| compound | case | theory | remark | result |
|---|---|---|---|---|
| CH3-terminated amorphous SiO2 (4.1 Si-CH3 nm⁻²) | C atom (in a molecule with no bond to the surface; bonded to 2 H, O and C; one of 3 alike) of intact adsorbed (3-aminopropyl)triethoxysilane, at a coverage of 0.69/nm² | r²SCAN ΔSCF on r²SCAN+rVV10 geometries | not checked against measurements; one small patch, and a learned potential made the glass | core-level C 1s binding-energy shift (relative to C bonded to 2 H, O and C in gaseous APTES) -0.30 eV; initial-state part of the C 1s shift (relative to C bonded to 2 H, O and C in gaseous APTES) 0.24 eV |
| monoclinic HfO2(-111) hydroxylated to 2.3 bridged and 2.3 terminal OH groups/nm² | C atom (in C9H21HfO3; bonded to H, O and 2 C; one of 3 alike) of the adsorbed product of the step O-H* + Hf(OiPr)4 → O-Hf(OiPr)3* + iPrOH, at a coverage of 0.76/nm² | PBEsol ΔSCF on r²SCAN+rVV10 geometries | not checked against measurements; the product may have lower forms | core-level C 1s binding-energy shift (relative to C bonded to H, O and 2 C in gaseous Hf(OiPr)4) 0.02 eV |